ωB97X-D3(BJ) predicts that gaseous Cr(CO)5(PH3) (name: pentacarbonyl(phosphine)chromium) has a shortest Cr-C distance (center to ligand) of 1.877 Å, a longest Cr-C distance (center to ligand) of 1.898 Å, a Cr-P distance of 2.301 Å, a smallest C-Cr-C angle of 90 degrees, a largest C-Cr-C angle of 179 degrees and a smallest C-Cr-P angle of 89 degrees.